Compound  Symmetry  System  Functional  Remark  Result
Ta4Rh5In  P4/mmm  (110) surface, 4.1 Å film  r²SCAN  -  work function Φ 4.29 eV
(100)-oriented FeRhCu₂ surface  I4̄m2  7.3 Å thick film  r²SCAN  -  total magnetic moment per atom 1.02 μB/atom
Fr2ScInCl6  Fm-3m  (110) surface, 15.4 Å film  HSE  -  calculated Eg (direct) 4.092 eV
W₃Se₅Te  Cm  -  r2SCAN+D3(BJ)  -  hole eff. mass (directional harmonic avg.) 0.894 m₀
TiBi  P4/nmm  sheet, 2 layers  rev-vdW-DF2  -  average DOS within approximately ±0.2 eV of the Fermi level 0.818 states/eV per atom
Y₃CuSiSe₇  P6₃  -  r2SCAN+D3(BJ)  -  calculated widest band gap in the vicinity of the Fermi level 1.826 eV; calculated energy of the lowest unoccupied state relative to the highest occupied state 1.826 eV
ZrV2Te6  C2/m  -  optB88-vdW  doubtful: it includes the strain energy of another functional's geometry  heat of formation -0.48 eV atom⁻¹
(100)-oriented ScZrTaO₆ surface  P4₂nm  7.2 Å thick film  HSE  -  surface formation energy 1.20 J/m²
Mg₄GaSn₃  P4/mmm  neutral Ga-on-Sn antisite defect (GaSn) (site 1 of 2), 32 atoms/cell  GGA-PBEsol  doubtful  average DOS within approximately ±0.4 eV of the Fermi level 0.434 states/eV per atom
LuScS₂Br₂  Pmm2  freestanding sheet, layer count 1  rVV10  doubtful  electron effective mass 1.06 m₀
beta-hafnium molybdate  C2/c  -  LDA  -  calculated widest band gap in the vicinity of the Fermi level 2.818 eV; calculated energy of the lowest unoccupied state relative to the highest occupied state 2.818 eV
YVO₃  Pnma  Cl substituting for O (Cl_O) (5-fold site), 1 out of 24  GGA-PBEsol  -  substitution energy E_sub 4.26 eV
Hf3PtSe8  C2/m  sheet, 1 layer  HSE06+D3  -  cleaving energy 0.24 J/m²
MnIrPt₂  P4/mmm  neutral Mn-on-Ir antisite defect (MnIr), 32-site supercell, all Δμ = 0 relative to the elemental phases  r2SCAN+rVV10  doubtful: the run may have ended in a false, metastable or unconverged electronic or spin state  ΔEf -0.95 eV
Hf₃Nb₂C₃N₂  I4/mmm  -  r2SCAN+SOC  -  calculated Eg 0.00 eV
Fe₂Co₂Ge  -  film with its surfaces parallel to the (0001) planes, ca. 12 Å thick, in the ordered crystal's own setting, outermost Fe sites occupied by Ni  GAM  -  total magnetic moment per atom 1.41 μB/atom
tungsten(IV) selenide (WSe₂)  -  In substituting for W (InW) in a sheet, 1 out of 12  LDA  doubtful: the moment doesn't fit the electron count, so bands are partly filled on this k-mesh  calculated widest band gap in the vicinity of the Fermi level 0.587 eV; calculated energy of the lowest unoccupied state relative to the highest occupied state 0.000 eV
Na₂UTeO₇  Ama2  -  HSE  -  calculated widest band gap in the vicinity of the Fermi level 3.847 eV; calculated energy of the lowest unoccupied state relative to the highest occupied state 3.847 eV
SnGeSb₄Te₈  Pm  freestanding sheet, layer count 2  r2SCAN+D3(BJ)  -  calculated Eg 0.00 eV
Ca4PtBiO  I4mm  neutral Ca-on-Bi antisite, 35-atom cell  HSE  -  average DOS within approximately ±0.4 eV of the Fermi level 0.335 states/eV per atom
In₃Ga₄AlN₈  P3m1  neutral Ga monovacancy (VGa) (site 4 of 4), 48 atoms/cell  r²SCAN  -  average outward displacement of the defect's nearest neighbors 0.297 angstrom; max. displacement of host atoms 0.333 angstrom
(112̄0)-oriented AuCu₃Sn₂Bi₂ surface  P3m1  8.6 Å thick film  r²SCAN  -  average DOS within approximately ±0.2 eV of the Fermi level 0.417 states/eV per atom
CsTlF2  C2/m  -  r²SCAN  -  cell volume per atom 24.8 Å³ per atom
TaMo₆  R3̄  -  r2SCAN+SOC  -  average DOS within approximately ±0.2 eV of the Fermi level 0.480 states/eV per atom